Computed values

CH3CH2OH* → CH2CH2OH* + H* on Mo(110) precovered with 3.6 PF3/nm², 1.12 nm² cell
functional: harmonic transition-state theory on optB88-vdW//rev-vdW-DF2
remark: the same calculation in rev-vdW-DF2 missed its lab check on clean surfaces' barriers
base-10 logarithm of the forward reaction rate constant in s⁻¹ at 200 °C: 5.6
base-10 logarithm of the forward reaction rate constant in s⁻¹ at 300 °C: 6.7
base-10 logarithm of the forward reaction rate constant in s⁻¹ at 400 °C: 7.5
log₁₀(k_−1/s⁻¹), reverse step, per site with θ = 1 for each reacting adsorbate, T = 300 °C: 2.7

CH2C(C)CH2* → CH2CC* + CH2* on Al-terminated NiAl(100)
functional: harmonic transition-state theory on optB88-vdW//rev-vdW-DF2
remark: the same calculation in rev-vdW-DF2 missed its lab check on barriers
base-10 logarithm of the forward reaction rate constant in s⁻¹ at 200 °C: -4.7
base-10 logarithm of the forward reaction rate constant in s⁻¹ at 300 °C: -1.4
base-10 logarithm of the forward reaction rate constant in s⁻¹ at 400 °C: 0.8
log₁₀(k_−1/s⁻¹), reverse step, per site with θ = 1 for each reacting adsorbate, T = 300 °C: -1.6

CH3CH2OH* → CH2CH2OH* + H* on acac-precovered Ru(0001) (2.5 acac/nm²), 1.59 nm² cell, acac: acetylacetonate
functional: harmonic transition-state theory on optB88-vdW//rev-vdW-DF2
remark: the same calculation in rev-vdW-DF2 missed its lab check on clean surfaces' barriers
base-10 logarithm of the forward reaction rate constant in s⁻¹ at 200 °C: 4.8
base-10 logarithm of the forward reaction rate constant in s⁻¹ at 300 °C: 6.1
base-10 logarithm of the forward reaction rate constant in s⁻¹ at 400 °C: 7.0
log₁₀(k_−1/s⁻¹), reverse step, per site with θ = 1 for each reacting adsorbate, T = 300 °C: 7.6

the reaction Hf(NH3)Br3* → Hf(NH2)Br3* + H* on Hf/N-terminated HfN(100)
functional: harmonic transition-state theory on optB88-vdW//rev-vdW-DF2
remark: the same calculation in rev-vdW-DF2 missed its lab check on barriers; the barrier may be too low, as DFT didn't follow the whole path
base-10 logarithm of the forward reaction rate constant in s⁻¹ at 200 °C: 10.6
base-10 logarithm of the forward reaction rate constant in s⁻¹ at 300 °C: 10.9
base-10 logarithm of the forward reaction rate constant in s⁻¹ at 400 °C: 11.1
log₁₀(k_−1/s⁻¹), reverse step, per site with θ = 1 for each reacting adsorbate, T = 300 °C: -5.3

Zn(hfac)(ads) → Zn(ads) + hfac(ads) on Cu(111), hfac: hexafluoroacetylacetonate
functional: harmonic transition-state theory on RPBE//rev-vdW-DF2
remark: only an estimate, as no saddle converged
base-10 logarithm of the forward reaction rate constant in s⁻¹ at 200 °C: -13.9
base-10 logarithm of the forward reaction rate constant in s⁻¹ at 300 °C: -9.2
base-10 logarithm of the forward reaction rate constant in s⁻¹ at 400 °C: -6.0
log₁₀(k_−1/s⁻¹), reverse step, per site with θ = 1 for each reacting adsorbate, T = 300 °C: 4.4

PH3* → PH2* + H* step on a η2-CuAl(001) slab with Al/Cu termination, Miller indices referred to axes b < c < a
functional: harmonic transition-state theory on r²SCAN+rVV10//rev-vdW-DF2
remark: the same calculation in rev-vdW-DF2 missed its lab check on barriers
base-10 logarithm of the forward reaction rate constant in s⁻¹ at 200 °C: 6.5
base-10 logarithm of the forward reaction rate constant in s⁻¹ at 300 °C: 7.5
base-10 logarithm of the forward reaction rate constant in s⁻¹ at 400 °C: 8.2
log₁₀(k_−1/s⁻¹), reverse step, per site with θ = 1 for each reacting adsorbate, T = 300 °C: 1.5
common logarithm of the reaction probability per molecule striking the surface from the gas at 300 °C: -1.7

reaction Al(dmap)(CH3)2* → Al(dmap)(CH3)* + CH3* on Al/Cu-terminated θ-CuAl2(101), dmap: 1-dimethylamino-2-propoxide
functional: harmonic transition-state theory on rev-vdW-DF2
remark: this method missed its lab check on barriers; the surface itself rearranges
base-10 logarithm of the forward reaction rate constant in s⁻¹ at 200 °C: 5.7
base-10 logarithm of the forward reaction rate constant in s⁻¹ at 300 °C: 6.7
base-10 logarithm of the forward reaction rate constant in s⁻¹ at 400 °C: 7.4
log₁₀(k_−1/s⁻¹), reverse step, per site with θ = 1 for each reacting adsorbate, T = 300 °C: 3.5
common logarithm of the reaction probability per molecule striking the surface from the gas at 300 °C: 0.0

reaction Ru(Me-amd)2(CO)2* → Ru(CH3NC(CH3)NCH2)(Me-amd)(CO)2* + H* on Al/Ru-terminated RuAl(110), Me-amd: N,N'-dimethylacetamidinate
functional: harmonic transition-state theory on optB88-vdW//rev-vdW-DF2
remark: the same calculation in rev-vdW-DF2 missed its lab check on barriers
base-10 logarithm of the forward reaction rate constant in s⁻¹ at 200 °C: 9.9
base-10 logarithm of the forward reaction rate constant in s⁻¹ at 300 °C: 10.5
base-10 logarithm of the forward reaction rate constant in s⁻¹ at 400 °C: 10.8
log₁₀(k_−1/s⁻¹), reverse step, per site with θ = 1 for each reacting adsorbate, T = 300 °C: 2.9
common logarithm of the reaction probability per molecule striking the surface from the gas at 300 °C: 0.0

reaction Co(tmeda)Cl2* → Co(CH3N(CH3)CH2CHN(CH3)CH3)Cl2* + H* on Co/Si-terminated CoSi2(110), tmeda: tetramethylethylenediamine
functional: harmonic transition-state theory on optB88-vdW//rev-vdW-DF2
remark: the same calculation in rev-vdW-DF2 missed its lab check on barriers; a much lower path may exist; further bonds break past the saddle
base-10 logarithm of the forward reaction rate constant in s⁻¹ at 200 °C: 4.4
base-10 logarithm of the forward reaction rate constant in s⁻¹ at 300 °C: 6.2
base-10 logarithm of the forward reaction rate constant in s⁻¹ at 400 °C: 7.5
log₁₀(k_−1/s⁻¹), reverse step, per site with θ = 1 for each reacting adsorbate, T = 300 °C: 6.8
common logarithm of the reaction probability per molecule striking the surface from the gas at 300 °C: 0.0

the reaction N(CH3)2* → CH3NCH2* + H* on Si-terminated NbSi2(10-12) precovered with 13.7 Si per nm², 1.53 nm² cell
functional: harmonic transition-state theory on RPBE//rev-vdW-DF2
remark: the surface itself rearranges; the layer rearranges into a higher form than its reference, and a lower one may exist; the layer has a lower arrangement that the search missed
base-10 logarithm of the forward reaction rate constant in s⁻¹ at 200 °C: 0.0
base-10 logarithm of the forward reaction rate constant in s⁻¹ at 300 °C: 2.2
base-10 logarithm of the forward reaction rate constant in s⁻¹ at 400 °C: 3.8

*RhO(CH2CHCHCH2) → *Rh(CH2CHCHCH2) + *O over Rh(100)
functional: harmonic transition-state theory on rev-vdW-DF2
remark: this method missed its lab check on barriers
base-10 logarithm of the forward reaction rate constant in s⁻¹ at 200 °C: 10.8
base-10 logarithm of the forward reaction rate constant in s⁻¹ at 300 °C: 11.3
base-10 logarithm of the forward reaction rate constant in s⁻¹ at 400 °C: 11.6
log₁₀(k_−1/s⁻¹), reverse step, per site with θ = 1 for each reacting adsorbate, T = 300 °C: 10.4

reaction Ti(N(CH3)2)4* → Ti(N(CH3)2)3* + N(CH3)2* on Si-terminated C54-TiSi2(111) precovered with 5.5 I per nm², 1.82 nm² cell
functional: harmonic transition-state theory on RPBE//rev-vdW-DF2
remark: the barrier may be too high, as the path starts above the reactants' lowest state; the layer rearranges into a higher form than its reference, and a lower one may exist; may be too fast, as any rise to the separated fragments isn't counted; the reactant is unbound in this method, so this means little
base-10 logarithm of the forward reaction rate constant in s⁻¹ at 200 °C: -0.8
base-10 logarithm of the forward reaction rate constant in s⁻¹ at 300 °C: 1.1
base-10 logarithm of the forward reaction rate constant in s⁻¹ at 400 °C: 2.4

dissociation of adsorbed Al(CH3)2Cl into adsorbed Al(CH3)Cl and CH3 on the Al/Sc-terminated Al3Sc(111) surface already bearing 8.6 CH3 per nm², 1.16 nm² cell
functional: harmonic transition-state theory on r²SCAN+rVV10//rev-vdW-DF2
remark: the same calculation in rev-vdW-DF2 missed its lab check on clean surfaces' barriers; may be too fast, as any rise to the separated fragments isn't counted
base-10 logarithm of the forward reaction rate constant in s⁻¹ at 200 °C: -12.3
base-10 logarithm of the forward reaction rate constant in s⁻¹ at 300 °C: -8.2
base-10 logarithm of the forward reaction rate constant in s⁻¹ at 400 °C: -5.3
base-10 logarithm of the reaction probability per incident gas molecule at 300 °C, if not blocked by the layer: -19.9

CH3CH2I* → CH2CH2I* + H* on Ir(111) precovered with 2.9 PF3/nm², 1.03 nm² cell
functional: harmonic transition-state theory on optB88-vdW//rev-vdW-DF2
remark: the same calculation in rev-vdW-DF2 missed its lab check on clean surfaces' barriers
base-10 logarithm of the forward reaction rate constant in s⁻¹ at 200 °C: 0.4
base-10 logarithm of the forward reaction rate constant in s⁻¹ at 300 °C: 2.4
base-10 logarithm of the forward reaction rate constant in s⁻¹ at 400 °C: 3.8
log₁₀(k_−1/s⁻¹), reverse step, per site with θ = 1 for each reacting adsorbate, T = 300 °C: 4.4

SiH3Cl(ads) → SiH3(ads) + Cl(ads) on Mo3Si(110) (Si termination, O precoverage 17.0 nm⁻²), 1.35 nm² cell
functional: harmonic transition-state theory on optB88-vdW//rev-vdW-DF2
remark: the same calculation in rev-vdW-DF2 missed its lab check on clean surfaces' barriers; the surface itself rearranges; the layer rearranges into a lower form than its reference; it may split as it lands; the layer has a lower arrangement that the search missed; the barrier may be too high, as the path starts above the reactants' lowest state; counts from the reactant's rearranged layer; the top may be too high, as its layer is in a higher form than the reactant's; the search may have missed a lower arrangement of the layer; may include a further rebuilding of the surface
base-10 logarithm of the forward reaction rate constant in s⁻¹ at 200 °C: -19.5
base-10 logarithm of the forward reaction rate constant in s⁻¹ at 300 °C: -14.2
base-10 logarithm of the forward reaction rate constant in s⁻¹ at 400 °C: -10.4

transfer of the Cp ring from adsorbed Al(CH3CH(CH2)CH3)2(Cp) to the Al-terminated Ni2Al3(10-11) surface, leaving Al(CH3CH(CH2)CH3)2*
functional: harmonic transition-state theory on rev-vdW-DF2
remark: this method missed its lab check on barriers; an adsorbate's ring lies on the surface, and has nearly left its metal
base-10 logarithm of the forward reaction rate constant in s⁻¹ at 200 °C: 9.9
base-10 logarithm of the forward reaction rate constant in s⁻¹ at 300 °C: 10.4
base-10 logarithm of the forward reaction rate constant in s⁻¹ at 400 °C: 10.8

chlorine transfer from adsorbed SiBr2Cl to the Si-terminated HfSi(210) surface (b < c < a setting) to form adsorbed SiBr2
functional: harmonic transition-state theory on optB88-vdW//rev-vdW-DF2
remark: the same calculation in rev-vdW-DF2 missed its lab check on barriers
base-10 logarithm of the forward reaction rate constant in s⁻¹ at 200 °C: 11.1
base-10 logarithm of the forward reaction rate constant in s⁻¹ at 300 °C: 11.3
base-10 logarithm of the forward reaction rate constant in s⁻¹ at 400 °C: 11.5
log₁₀(k_−1/s⁻¹), reverse step, per site with θ = 1 for each reacting adsorbate, T = 300 °C: 7.4

reaction Ni(CH2CHCH2)(Cp)* → Ni(CH2CHCH)(Cp)* + H* on Ni/Si-terminated NiSi(010) (axes b < a < c)
functional: harmonic transition-state theory on RPBE//rev-vdW-DF2
base-10 logarithm of the forward reaction rate constant in s⁻¹ at 200 °C: 5.9
base-10 logarithm of the forward reaction rate constant in s⁻¹ at 300 °C: 7.2
base-10 logarithm of the forward reaction rate constant in s⁻¹ at 400 °C: 8.2
common logarithm of the reaction probability per molecule striking the surface from the gas at 300 °C: -6.7

TiI2* → TiI* + I* on Si/Ti-terminated Ti5Si3(0001)
functional: harmonic transition-state theory on optB88-vdW//rev-vdW-DF2
remark: the same calculation in rev-vdW-DF2 missed its lab check on barriers
base-10 logarithm of the forward reaction rate constant in s⁻¹ at 200 °C: 11.7
base-10 logarithm of the forward reaction rate constant in s⁻¹ at 300 °C: 11.8
base-10 logarithm of the forward reaction rate constant in s⁻¹ at 400 °C: 11.9

Si3H8* → SiH3SiHSiH3* + H* step on Co/Si-terminated CoSi(100) carrying 1.3 preadsorbed N,N'-diisopropylacetamidinate (iPr-amd) ligands per nm², 1.56 nm² cell, iPr-amd: N,N'-diisopropylacetamidinate
functional: harmonic transition-state theory on rev-vdW-DF2
remark: this method missed its lab check on clean surfaces' barriers; an adsorbate has partly split; an adsorbed state may be short-lived; it may split as it lands
base-10 logarithm of the forward reaction rate constant in s⁻¹ at 200 °C: 11.1
base-10 logarithm of the forward reaction rate constant in s⁻¹ at 300 °C: 11.5
base-10 logarithm of the forward reaction rate constant in s⁻¹ at 400 °C: 11.8

the reaction SiHBr* → SiBr* + H* on Mo/Si-terminated tetragonal MoSi2(110)
functional: harmonic transition-state theory on RPBE//rev-vdW-DF2
remark: only an estimate, as no saddle converged
base-10 logarithm of the forward reaction rate constant in s⁻¹ at 200 °C: 6.0
base-10 logarithm of the forward reaction rate constant in s⁻¹ at 300 °C: 7.3
base-10 logarithm of the forward reaction rate constant in s⁻¹ at 400 °C: 8.1
log₁₀(k_−1/s⁻¹), reverse step, per site with θ = 1 for each reacting adsorbate, T = 300 °C: 8.2

surface step SiH2Cl2* → SiHCl2* + H* on the Ni termination of δ-Ni2Si(100) (cell axes b < a < c) covered beforehand with 5.7 CO per nm², 1.05 nm² cell
functional: harmonic transition-state theory on rev-vdW-DF2
remark: this method missed its lab check on clean surfaces' barriers; the layer rearranges into a higher form than its reference, and a lower one may exist; an adsorbed state may be short-lived
base-10 logarithm of the forward reaction rate constant in s⁻¹ at 200 °C: 13.0
base-10 logarithm of the forward reaction rate constant in s⁻¹ at 300 °C: 13.0
base-10 logarithm of the forward reaction rate constant in s⁻¹ at 400 °C: 13.1

reaction Al(MeCp)Cl* → AlCl* + (MeCp)* on Al-terminated D023-ZrAl3(110)
functional: harmonic transition-state theory on rev-vdW-DF2
remark: this method missed its lab check on barriers
base-10 logarithm of the forward reaction rate constant in s⁻¹ at 200 °C: 8.1
base-10 logarithm of the forward reaction rate constant in s⁻¹ at 300 °C: 8.9
base-10 logarithm of the forward reaction rate constant in s⁻¹ at 400 °C: 9.5
log₁₀(k_−1/s⁻¹), reverse step, per site with θ = 1 for each reacting adsorbate, T = 300 °C: 10.5

the reaction SiIN(C(CH3)(NCH3))(CH3)* → Me-amd* + SiI* on Sc/Si-terminated ScSi(010) (axes c < a < b), Me-amd: N,N'-dimethylacetamidinate
functional: harmonic transition-state theory on r²SCAN+rVV10//rev-vdW-DF2
remark: the same calculation in rev-vdW-DF2 missed its lab check on barriers; the path may rise further; the barrier may be far too high, as the path may not begin at the reactant's lowest pose; only an estimate, as no saddle converged; further bonds break past the saddle
base-10 logarithm of the forward reaction rate constant in s⁻¹ at 200 °C: -1.2
base-10 logarithm of the forward reaction rate constant in s⁻¹ at 300 °C: 1.2
base-10 logarithm of the forward reaction rate constant in s⁻¹ at 400 °C: 2.9
log₁₀(k_−1/s⁻¹), reverse step, per site with θ = 1 for each reacting adsorbate, T = 300 °C: -12.8

reaction Si3H8* → SiH3SiH2* + SiH3* on Si-terminated IrSi(011) (axes b < a < c) precovered with 8.9 Cl per nm², 1.57 nm² cell
functional: harmonic transition-state theory on optB88-vdW//rev-vdW-DF2
remark: the same calculation in rev-vdW-DF2 missed its lab check on clean surfaces' barriers; only an estimate, as no saddle converged
base-10 logarithm of the forward reaction rate constant in s⁻¹ at 200 °C: -15.1
base-10 logarithm of the forward reaction rate constant in s⁻¹ at 300 °C: -10.1
base-10 logarithm of the forward reaction rate constant in s⁻¹ at 400 °C: -6.5
log₁₀(k_−1/s⁻¹), reverse step, per site with θ = 1 for each reacting adsorbate, T = 300 °C: -20.3
base-10 logarithm of the reaction probability per incident gas molecule at 300 °C, if not blocked by the layer: -21.6

reaction AlH3(N(CH3)3)* → AlH2(N(CH3)3)* + H* on Al-terminated γ-TiAl(110) precovered with 8.8 Cl per nm², 1.37 nm² cell
functional: harmonic transition-state theory on optB88-vdW//rev-vdW-DF2
remark: the same calculation in rev-vdW-DF2 missed its lab check on clean surfaces' barriers; the surface itself rearranges; the layer rearranges into a lower form than its reference; an adsorbed state may be short-lived; it may split as it lands; the layer has a lower arrangement that the search missed; counts from the reactant's rearranged layer; the search may have missed a lower arrangement of the layer; may include a further rebuilding of the surface; the layer is metastable; no saddle, as the path falls straight to the products; may be too fast, as any rise to the separated fragments isn't counted
base-10 logarithm of the forward reaction rate constant in s⁻¹ at 200 °C: 8.1
base-10 logarithm of the forward reaction rate constant in s⁻¹ at 300 °C: 8.8
base-10 logarithm of the forward reaction rate constant in s⁻¹ at 400 °C: 9.3